CoGa(110) (Pm-3m)/Ag2O(110) (Pn-3m); r2SCAN+rVV10 (remark: this method failed a lab check: work of separation); work of separation 2.08 J/m²
ScB2(11-20) (P6/mmm)/TlF(100) (Pbcm); r2SCAN+rVV10 (remark: this method failed a lab check: work of separation); work of separation 0.896 J/m²
Fm-3m Cu(111) on R-3c Ti2O3(0001); r2SCAN+rVV10; work of separation 2.09 J/m²; shortest distance across 2.57 Å; contact potential 1.39 eV
YbPd(110) (Pm-3m)/LaMg(110) (Pm-3m); r2SCAN+rVV10; work of separation 1.81 J/m²; shortest distance across 2.74 Å; contact potential -0.0699 eV
Pnma Pt3Ge2(100) on Aea2 Si2CN4(100); r2SCAN+rVV10 (remark: this method failed a lab check: work of separation); work of separation 1.42 J/m²
Pm-3m RbCaF3(110) on Cc Cu2GeSe3(010), fit 2; r2SCAN+rVV10; work of separation 0.611 J/m²; shortest distance across 1.86 Å; interface dipole -0.991 eV
Li2CeP2(0001) (P-3m1)/SnSb2Te4(0001) (R-3m); r2SCAN+rVV10; work of separation 0.411 J/m²; shortest distance across 3.26 Å; interface dipole -0.827 eV
Na3OCl(110) (Pm-3m)/GeSe(001) (Pnma); r2SCAN+rVV10; work of separation 0.666 J/m²; shortest distance across 1.78 Å; interface dipole -2.30 eV
Pm-3m KMgH3(110) on C2/m Ga2O3(100); r2SCAN+rVV10; work of separation 0.895 J/m²; shortest distance across 1.63 Å; interface dipole -0.782 eV
Nb4AlC3(0001) (P63/mmc)/Al(111) (Fm-3m); r2SCAN+rVV10; work of separation 3.73 J/m²; shortest distance across 2.70 Å; contact potential 0.498 eV
ZrO2(100) (P42/nmc)/BiO2(100) (C2/c); r2SCAN+rVV10; work of separation 1.24 J/m²; shortest distance across 2.07 Å; interface dipole 0.405 eV
Si3Ge(110) (P-4m2) [diamond structure (100)]/TmOI(001) (P4/nmm); r2SCAN+rVV10; work of separation 0.304 J/m²; shortest distance across 3.98 Å; interface dipole 0.302 eV
I41/a SrWO4(001) on Pa-3 RuS2(100); r2SCAN+rVV10; work of separation 1.33 J/m²; shortest distance across 2.23 Å; interface dipole -0.683 eV
NbN(100) (Fm-3m)/Pm(0001) (P63/mmc); r2SCAN+rVV10; work of separation 2.46 J/m²; shortest distance across 2.43 Å; contact potential -0.231 eV
P63/mcm Y5Si3(10-10) on Im-3m W(110); r2SCAN+rVV10; work of separation 4.00 J/m²; shortest distance across 2.48 Å; contact potential -0.650 eV
Ba2HfS4(001) (I4/mmm)/AlAs(100) (F-43m); r2SCAN+rVV10; work of separation 0.767 J/m²; shortest distance across 2.28 Å; interface dipole -2.52 eV